Calculated properties

- non-crystalline In-Zn oxide of metal composition In:Zn = 1:1, In atom (bonded to 5 O; 2.52 Å from the defect) at interstitial H (charge +1; as a hydroxyl; nearest metals In at 2.5 Å, In at 2.7 Å, In at 2.7 Å, Zn at 2.8 Å and Zn at 2.9 Å): r²SCAN (remark: not checked against measurements; a learned potential made the glass; includes a lasting rearrangement of the glass; without the cell's charged background, about 0.2 eV higher per unit of positive charge; with the core hole its sign may differ) initial-state In 1s binding-energy shift (relative to its element's mean in the defect-free film) 0.55 eV, initial-state In 1s binding-energy shift (relative to the same atom without the defect) 0.22 eV
- non-crystalline In–Ga–Zn oxide with [In]:[Ga]:[Zn] = 2:1:1, In atom (bonded to 5 O; 3.84 Å from the defect) at an O vacancy holding one H (charge +1; as H on metal; the missing O was bonded to 2 In and 1 Ga; nearest metals In at 2.1 Å, In at 2.4 Å, Zn at 2.6 Å, Ga at 2.7 Å and Zn at 3.1 Å): r²SCAN (remark: not checked against measurements; a learned potential made the glass; without the cell's charged background, about 0.2 eV higher per unit of positive charge; with the core hole its sign may differ) initial-state In 1s binding-energy shift (relative to its element's mean in the defect-free film) 0.14 eV, initial-state In 1s binding-energy shift (relative to the same atom without the defect) 0.04 eV
- InGaZnO₄ (amorphous, quench rate = 270 K/ps), In atom (bonded to 6 O; 3.93 Å from the defect) at an O vacancy (charge 0; the missing O was bonded to 2 In and 2 Zn; nearest metals Zn at 1.7 Å, In at 1.9 Å, In at 2.1 Å, Zn at 2.6 Å and Zn at 3.2 Å): r²SCAN (remark: not checked against measurements; a learned potential made the glass; with the core hole its sign may differ) initial-state In 1s binding-energy shift (relative to its element's mean in the defect-free film) 0.48 eV, initial-state In 1s binding-energy shift (relative to the same atom without the defect) -0.03 eV
- a-In₂O₃, In atom (bonded to 5 O; 3.86 Å from the defect) at an O vacancy holding one H (charge -1; as H on metal; the missing O was bonded to 3 In; nearest metals In at 2.1 Å, In at 2.4 Å, In at 2.5 Å, In at 3.2 Å and In at 3.6 Å): r²SCAN (remark: not checked against measurements; a learned potential made the glass; it may ionize in a larger cell; metals trap two of the electrons, and in HSE06 such forms are almost never as stable as charge +1; includes a lasting rearrangement of the glass; without the cell's charged background, about 0.2 eV higher per unit of positive charge; with the core hole its sign may differ) initial-state In 1s binding-energy shift (relative to its element's mean in the defect-free film) 0.22 eV, initial-state In 1s binding-energy shift (relative to the same atom without the defect) -0.03 eV